DFT results

the saddle point for cleavage of the Zr-O bond of the Zr(OH)3-OZr(OH)3 model cluster of ZrO2 by H2O, in aqueous solution (1 further explicit water, in pure water, hydrolysis; at this point: Zr-O breaks) was studied in ωB97M-V/SMD//B3LYP-D4, where its Wiberg bond order (WBO) of the zirconium–oxygen bond to the leaving group equals 0.06, its q_IAO(central Zr) equals 1.83 e and its IAO partial charge of the leaving oxygen atom equals -0.85 e. Within ωB97M-V/SMD//B3LYP-D4, the first transition state in the aqueous cleavage of the Zr-O bond of Zr(OH)3-OZr(OH)3 (a cluster model of ZrO2) by F⁻ (no further explicit waters, etchant at 1 mol/L, a path on which the metal first binds the new group; at this point: Zr-F forms) is found to have a Wiberg bond order (WBO) of the zirconium–oxygen bond to the leaving group of 0.89, a q_IAO(central Zr) of 1.80 e, an IAO partial charge of the leaving oxygen atom of -0.86 e and a Wiberg index for the partially formed Zr-F bond of 0.05. the fourth intermediate in the aqueous cleavage of the Zr-O bond of Zr(OH)3-OSi(OH)3 (a cluster model of a silicate of Zr) by H2O2 (keeping its O-O bond) (3 further explicit waters, etchant at 1 mol/L, a path on which the metal first binds the new group; at this point: with the bond whole and a new group other than water on the metal) was studied in ωB97M-V/SMD//B3LYP-D4, where its Wiberg bond order (WBO) of the zirconium–oxygen bond to the leaving group equals 0.20, its q_IAO(central Zr) equals 1.71 e and its IAO partial charge of the leaving oxygen atom equals -0.88 e. the 2nd TS of Zr-O scission in ZrO2 wet etching (etchant H3PO4, water solvent, cluster model Zr(OH)3-OZr(OH)3) (2 further explicit waters, etchant at 1 mol/L, a path on which the metal first binds the new group; at this point: H transfer) was studied in ωB97M-V/SMD//B3LYP-D4, where its Wiberg bond order (WBO) of the zirconium–oxygen bond to the leaving group equals 0.77, its q_IAO(central Zr) equals 1.82 e and its IAO partial charge of the leaving oxygen atom equals -0.85 e.